| Formula | Symmetry | Functional | Result |
|---|---|---|---|
| AuIn₆Ge₂ | P6̄2m | r2SCAN | Au 5d PDOS per atom integrated over occupied states 9.5; occupied Au 5d band center relative to the Fermi level -5.29 eV; In 5s PDOS per atom integrated over occupied states 1.3; occupied In 5s band center relative to the Fermi level -4.65 eV; In 5p PDOS per atom integrated over occupied states 1.7; occupied In 5p band center relative to the Fermi level -4.13 eV |
| Rb₃BiPu₃Se₈ | C2/m | r²SCAN+rVV10 | Pu 5f PDOS per atom integrated over occupied states 5.2; occupied Pu 5f band center relative to the Fermi level -1.21 eV; Se 4p PDOS per atom integrated over occupied states 4.6; occupied Se 4p band center relative to the Fermi level -2.42 eV |
| Ba₆Pd₂PtAg | R3 | r2SCAN | Ag 4d PDOS per atom integrated over occupied states 9.9; occupied Ag 4d band center relative to the Fermi level -5.02 eV |
| NbRuRhGe | I-4m2 | r2SCAN | Ge 4s PDOS per atom integrated over occupied states 1.3; occupied Ge 4s band center relative to the Fermi level -10.17 eV; Ge 4p PDOS per atom integrated over occupied states 2.8; occupied Ge 4p band center relative to the Fermi level -4.62 eV |
| K₃CeSc₃Se₈ | R3̄m | r²SCAN+rVV10 | Se 4p PDOS per atom integrated over occupied states 4.8; DOS-weighted average of E − E_VBM over occupied Se 4p states -1.68 eV |
| InGa₂Al₂ | P4/mbm | r2SCAN | Ga 4p PDOS per atom integrated over occupied states 2.0; occupied Ga 4p band center relative to the Fermi level -4.11 eV; Al 3p PDOS per atom integrated over occupied states 1.9; occupied Al 3p band center relative to the Fermi level -4.48 eV |
| InHfTe₂ | R3m | r²SCAN+rVV10 | Te 5p PDOS per atom integrated over occupied states 4.3; occupied Te 5p band center relative to the Fermi level -3.61 eV |
| C₁₄H₁₆FN₅O₃ | P1̄ | r²SCAN+rVV10 | C 2p PDOS per atom integrated over occupied states 2.6; DOS-weighted average of E − E_VBM over occupied C 2p states -5.71 eV; H 1s PDOS per atom integrated over occupied states 0.6; DOS-weighted average of E − E_VBM over occupied H 1s states -6.71 eV; O 2p PDOS per atom integrated over occupied states 4.5; DOS-weighted average of E − E_VBM over occupied O 2p states -3.81 eV |